Calculated properties

Q: What does r²SCAN on HSE06 geometries give for the Be–vacancy pair in cubic diamond (carbon) (charge -3, spin 1/2, about Cs symmetry, nucleus: C with 4 C at 1.52 to 1.56 Å, 1.52 Å from the atom with the most spin, mean of 2 alike) (remark: in a test radical the isotropic part was over 25% off the all-electron value)?
A: The ¹³C isotropic hyperfine parameter a_iso is -13.6 MHz and the ¹³C anisotropic hyperfine parameter b (A∥ = a + 2b) is 0.64 MHz.

Task: estimate the DD-PBE0 on HSE06 geometries result for a defect pair of Si-site B and Si-site Mg in 4H-silicon carbide (4H polytype, charge +1, spin 1, on the quasi-cubic site of Si and the quasi-cubic site of Si, about C1 symmetry, nucleus: C with 3 Si at 1.85 to 1.87 Å and 1 Mg at 2.21 Å, 3.36 Å from the atom with the most spin).
Answer: ¹³C isotropic hyperfine parameter a_iso 20.3 MHz, ¹³C anisotropic hyperfine parameter b (A∥ = a + 2b) 16.2 MHz and ∫(ρ↑ − ρ↓) dV over the atom's Voronoi cell 0.349 electrons